* surface reaction CHNCHC_ads → CCHNC_ads + H_ads on CoSi(100), Co/Si termination: harmonic transition-state theory on optB88-vdW//rev-vdW-DF2 (remark: the same calculation in rev-vdW-DF2 missed its lab check on barriers) log10 of the forward rate constant in s⁻¹ at 200 °C 4.2, log10 of the forward rate constant in s⁻¹ at 300 °C 5.9, log10 of the forward rate constant in s⁻¹ at 400 °C 7.1, common logarithm of the rate constant of the back reaction in s⁻¹ per site, at 300 °C and unit coverages 8.5
* cyclo[CH2CH2CHCHCH](ad) → HCp(ad) + H(ad) step on the mixed Al/Sc termination of Al3Sc(111): harmonic transition-state theory on RPBE//rev-vdW-DF2 log10 of the forward rate constant in s⁻¹ at 200 °C 7.2, log10 of the forward rate constant in s⁻¹ at 300 °C 8.1, log10 of the forward rate constant in s⁻¹ at 400 °C 8.7, common logarithm of the rate constant of the back reaction in s⁻¹ per site, at 300 °C and unit coverages 7.6
* CH3CH2OH* + O* → CH3CH2O* + OH* on Mo(110): harmonic transition-state theory on r2SCAN+rVV10//rev-vdW-DF2 (remark: the same calculation in rev-vdW-DF2 missed its lab check on barriers) log10 of the forward rate coefficient in s⁻¹ per surface site at 200 °C, for unit coverages of the reactants 12.2, log10 of the forward rate coefficient in s⁻¹ per surface site at 300 °C, for unit coverages of the reactants 12.3, log10 of the forward rate coefficient in s⁻¹ per surface site at 400 °C, for unit coverages of the reactants 12.3, common logarithm of the rate constant of the back reaction in s⁻¹ per site, at 300 °C and unit coverages 7.7
* RuH2(PF3)4* + H* → RuH(PF3)4* + H2* on Ru(0001): harmonic transition-state theory on optB88-vdW//rev-vdW-DF2 (remark: the same calculation in rev-vdW-DF2 missed its lab check on barriers; an adsorbed state has a lower form, perhaps behind a barrier; only an estimate, as no saddle converged) log10 of the forward rate coefficient in s⁻¹ per surface site at 200 °C, for unit coverages of the reactants 13.0, log10 of the forward rate coefficient in s⁻¹ per surface site at 300 °C, for unit coverages of the reactants 13.1, log10 of the forward rate coefficient in s⁻¹ per surface site at 400 °C, for unit coverages of the reactants 13.1